{"formula": "tetragonal LaFeN2", "sg": "I-42d, #122", "xc": "r2SCAN+rVV10", "highest hole effective mass in any crystal direction [m_0]": 1.51, "VB1–VB2 splitting at the VBM [eV]": 1.14, "smallest vertical gap to the next band up among states near the conduction band edge [eV]": 0.33, "minimum splitting between the top two valence bands near the VBM [eV]": 0.91}
{"formula": "InSeCl", "sg": "Pmmn", "xc": "a calculation of effective masses (r2SCAN on HSE06+D3's structure, without spin-orbit coupling)", "remark": "or more", "highest hole effective mass in any crystal direction [m_0]": 50}
{"formula": "CdI2-type hafnium disulphide", "xc": "r2SCAN+rVV10", "highest hole effective mass in any crystal direction [m_0]": 2.61, "VB1–VB2 splitting at the VBM [eV]": 0.38, "smallest vertical gap to the next band up among states near the conduction band edge [eV]": 2.72, "minimum splitting between the top two valence bands near the VBM [eV]": 0.09, "absolute CBM offset between spin channels [eV]": 0.00, "energy separation between the VBM and the opposite-spin valence band edge [eV]": 0.00}
{"formula": "PbSb2O6-type strontium metaantimonate", "xc": "r2SCAN+rVV10", "highest hole effective mass in any crystal direction [m_0]": 8.12, "VB1–VB2 splitting at the VBM [eV]": 0.44, "smallest vertical gap to the next band up among states near the conduction band edge [eV]": 2.89, "minimum splitting between the top two valence bands near the VBM [eV]": 0.09}
{"formula": "tetragonal NaMnBi", "sg": "P4/nmm, #129", "xc": "r2SCAN+rVV10", "highest hole effective mass in any crystal direction [m_0]": 3.42, "VB1–VB2 splitting at the VBM [eV]": 0.00, "smallest vertical gap to the next band up among states near the conduction band edge [eV]": 0.00, "minimum splitting between the top two valence bands near the VBM [eV]": 0.00}